Simulation summary

When N on O's site in amorphous InGaZnO4 (charge -1, as a nitride ion, with N bonded to Ga at 1.88 Å, Zn at 1.98 Å, Ga at 2.00 Å, In at 2.12 Å) is calculated with r²SCAN (remark: a learned potential made the glass), the highest harmonic LVM wavenumber of the defect in a rigid host is 714 1/cm and the Bader charge on that N atom is -1.56 e.